Calculated properties

crystal & theory & remark & result \\
\hline
MoIr–GaAs(100) interface & r²SCAN with HSE06 band edges & this method failed its lab check & electron injection barrier 0.74 eV; hole injection barrier 0.48 eV \\
interface between Ag(001) and Sr-terminated SrHfO3(101) & r²SCAN+rVV10 with HSE06 band edges & - & electron injection barrier 2.79 eV \\